Computed values

Formula & Space group & System & Functional & Remark & Result \\
\hline
CuAl$_2$ & I4/mcm, no. 140 & suspended 1.35 nm diameter [001]-oriented nanowire, 48 atoms per unit cell, composition Al$_{32}$Cu$_{16}$, T = 300 K, transport along the wire axis & RPBE on rescaled r²SCAN geometries & not checked against measurements; partly reconstructed from the ideal cut & conductance in the ballistic limit 7.09 G₀; Sharvin conductance per unit area 0.367 ×10¹⁵ S/m²; ballistic conductance per unit area relative to bulk 0.325; electrical conductivity normalized to the bulk value for the same constant relaxation time 0.156 \\
RuAl & Pm$\bar{3}$m, no. 221 & suspended 1.17 nm diameter [100]-oriented nanowire, 24 atoms per unit cell, composition Al$_{12}$Ru$_{12}$, T = 300 K, transport along the wire axis & RPBE on rescaled r²SCAN geometries & not checked against measurements; functionals differ widely on its moments & conductance in the ballistic limit (Fermi energy shifted by -0.2 eV) 16.0 G₀; conductance in the ballistic limit (Fermi energy shifted by -0.1 eV) 15.4 G₀; conductance in the ballistic limit (Fermi energy shifted by +0.1 eV) 13.2 G₀; conductance in the ballistic limit (Fermi energy shifted by +0.2 eV) 11.4 G₀ \\
NbAs & I41md & free-standing 0.44 nm diameter [100] nanowire, 3 atoms per repeat, as NbAs2, 300 K, current along the wire & r2SCAN meta-GGA & not checked against measurements; magnetic here, unlike the bulk, perhaps spuriously & conductance in the ballistic limit 1.40 G₀; Sharvin conductance per unit area 0.706 ×10¹⁵ S/m²; ballistic conductance per unit area relative to bulk 14.0; electrical conductivity normalized to the bulk value for the same constant relaxation time 11.7; majority-spin ballistic conductance fraction G$_{maj}$/(G$_{maj}$ + G$_{min}$) 100 % \\
RhSi & P213 & free-standing 0.45 nm diameter [111] nanowire, 10 atoms per repeat, as Rh5Si5, 300 K, current along the wire & r2SCAN meta-GGA & not checked against measurements; partly reconstructed from the ideal cut; very sensitive to the Fermi level & conductance in the ballistic limit (Fermi energy shifted by -0.2 eV) 0.184 G₀; conductance in the ballistic limit (Fermi energy shifted by -0.1 eV) 1.42 G₀; conductance in the ballistic limit (Fermi energy shifted by +0.1 eV) 1.74 G₀; conductance in the ballistic limit (Fermi energy shifted by +0.2 eV) 2.01 G₀ \\
Ru & P6$_3$/mmc, no. 194 & suspended 0.64 nm diameter [0001]-oriented nanowire, longitudinal transport at 300 K, 10 atoms per period & RPBE on rescaled r²SCAN geometries & not checked against measurements & conductance in the ballistic limit 3.25 G₀; Sharvin conductance per unit area 0.776 ×10¹⁵ S/m²; ballistic conductance per unit area relative to bulk 0.470; electrical conductivity normalized to the bulk value for the same constant relaxation time 0.128; majority-spin ballistic conductance fraction G$_{maj}$/(G$_{maj}$ + G$_{min}$) 42 % \\
CoAl & Pm-3m & free-standing 0.45 nm diameter [100] nanowire, 4 atoms per repeat, as Al2Co2, 300 K, current along the wire & RPBE on rescaled PBEsol geometries & not checked against measurements & conductance in the ballistic limit 2.45 G₀; Sharvin conductance per unit area 1.15 ×10¹⁵ S/m²; ballistic conductance per unit area relative to bulk 2.46; electrical conductivity normalized to the bulk value for the same constant relaxation time 2.80; majority-spin ballistic conductance fraction G$_{maj}$/(G$_{maj}$ + G$_{min}$) 41 % \\
TiAl & P4/mmm, no. 123 & suspended 0.45 nm diameter [001]-oriented nanowire, indices of the four-atom cell, 4 atoms per repeat, as Al2Ti2, 300 K, current along the wire & r2SCAN meta-GGA & not checked against measurements; magnetic here, unlike the bulk, perhaps spuriously & conductance in the ballistic limit (Fermi energy shifted by -0.2 eV) 2.44 G₀; conductance in the ballistic limit (Fermi energy shifted by -0.1 eV) 1.59 G₀; conductance in the ballistic limit (Fermi energy shifted by +0.1 eV) 1.50 G₀; conductance in the ballistic limit (Fermi energy shifted by +0.2 eV) 1.41 G₀ \\
Ta & Im-3m & free-standing 0.46 nm diameter [100] nanowire, 3 atoms per repeat, 300 K, current along the wire & PBEsol on rescaled r²SCAN geometries & not checked against measurements; functionals differ widely on its moments; very sensitive to the Fermi level & conductance in the ballistic limit (Fermi energy shifted by -0.2 eV) 3.89 G₀; conductance in the ballistic limit (Fermi energy shifted by -0.1 eV) 3.83 G₀; conductance in the ballistic limit (Fermi energy shifted by +0.1 eV) 2.08 G₀; conductance in the ballistic limit (Fermi energy shifted by +0.2 eV) 1.06 G₀ \\